DFT results

transition-state theory on optB88-vdW//r²SCAN+rVV10 gives the reaction [C2H3O2]* + Ru(C6H6)(chd) → [C2H3O2]Ru(C6H6)* + chd (Ru(C6H6)(chd) = (benzene)(1,3-cyclohexadiene)ruthenium) at a full inhibitor layer of acetic acid (bound by AcOH + OH* → C2H3O2* + H2O; 3.4 per nm²) on amorphous SiO2 with 4.1 OH per nm² (1.45 nm² cell, gas at 10 Pa) (remark: not checked against measurements; from a constrained structure, not a true saddle; one patch of a glass that a learned potential made; the products lie above the transition state; the slab has a lower form; with estimated vibrations) a log10 of the rate constant of the reaction from the adsorbed state in s⁻¹ (250 °C) of -15.0.